{"compound": "ordered SrGa0.5Al3.5", "space_group": "P-4m2, tetragonal", "system": "neutral aluminum-on-gallium antisite (Al(Ga)), 40 atoms per supercell", "method": "r2SCAN+SOC", "electronic density of states near the Fermi level (within about 0.4 eV) [states/eV per atom]": 0.238}
{"compound": "D022 TaPd3", "space_group": "I4/mmm, tetragonal", "system": "tin-on-tantalum substitution (Sn(Ta)), 11.1% Sn substitution", "method": "DFT-PBEsol", "electronic density of states near the Fermi level (within about 0.4 eV) [states/eV per atom]": 0.393}